Computed values

compound	case	method	remark	result
Ge(111):H (1 H per top Ge)	etch step (*Ge)SiH2F + HCl(g) → *GeH + SiH2ClF(g) (HCl breaking the last Si-Ge back bond), 1.25 nm² cell	r²SCAN+rVV10	-	zero-point vibrational energy (ZPVE) correction to the barrier height from the adsorbed state -0.04 eV; ΔZPE (separated reactants → TS) -0.01 eV; ZPE correction to the reactant adsorption energy 0.03 eV; ΔE_ZPE (separated reactants → separated products) 0.05 eV
hydroxylated α-cristobalite SiO₂(101) (single silanols, 4.9 OH/nm²)	reaction O-SiMe(NMe2)2* + NH3 → O-SiMe(NH2)(NMe2)* + HNMe2 (co-reactant's ligand exchange; following O-H* + SiMe(NMe2)3 → O-SiMe(NMe2)2* + HNMe2; the grafted Si is bonded to one O of the surface), 1.63 nm² cell	r²SCAN+rVV10	-	ZPE contribution to Ea (from the adsorbed state) 0.05 eV; ΔZPE (separated reactants → transition state) 0.15 eV; zero-point energy correction to the adsorption energy before reaction 0.10 eV; ZPE contribution to ΔE_rxn (separated products relative to separated reactants) 0.11 eV
hydroxylated monoclinic-phase HfO₂ (1̄11), OH site density 2.3 per nm² terminal plus 2.3 per nm² bridging	reaction O-H* + VOCl3 → O-VOCl2* + HCl (first ligand exchange), 1.31 nm² cell	r²SCAN+rVV10	the saddle covers only part of the step; the saddle may be that of another motion	ZPE correction to the activation barrier, measured from the start of the path -0.01 eV; ZPE(TS) − ZPE(separated reactants) 0.02 eV
bare monoclinic ZrO2(001)	etch step *Zr + *OH + HCl(g) → *Zr-Cl + H2O(g) (HCl turning OH into H2O; once the site has reacted with 1 HCl), 1.07 nm² cell	r²SCAN+rVV10	the reference surface relaxed to a lower form; the surface is metastable, as it has a lower form	zero-point vibrational energy (ZPVE) correction to the barrier height from the adsorbed state -0.03 eV; ΔZPE (separated reactants → TS) 0.02 eV; ZPE correction to the reactant adsorption energy 0.05 eV; ΔE_ZPE (separated reactants → separated products) 0.05 eV
(0001)-oriented β-Si₃N₄ capped with F and NH at respective areal densities of 6.0 and 6.0 per nm²	etch step (*N)2(*NH)SiF + HF(g) + NH3(g) → (*N)(*NH)SiF2 + *NH + NH3(g) (HF breaking the Si-N back bond (to *N), with NH3 as the proton's relay), 1.50 nm² cell	r²SCAN+rVV10	-	zero-point vibrational energy (ZPVE) correction to the barrier height from the adsorbed state 0.01 eV; ΔZPE (separated reactants → TS) 0.16 eV; ZPE correction to the coadsorption energy of both molecules before reaction 0.16 eV
otherwise bare InN(112̄0)	reaction NH3(g) + CH3* → NH2* + CH4(g) (exchange with a surface group; the molecule's H atom bonds to the surface group's C atom, and the rest of the molecule stays on the surface) at a surface In atom, a neighbouring N bears H, 1.40 nm² cell	r²SCAN+rVV10	-	ZPE(TS) − ZPE(adsorbed state) -0.16 eV; ZPE(TS) − ZPE(separated reactants) -0.05 eV; zero-point energy correction to the adsorption energy before reaction 0.12 eV; ZPE(separated products) − ZPE(separated reactants) 0.02 eV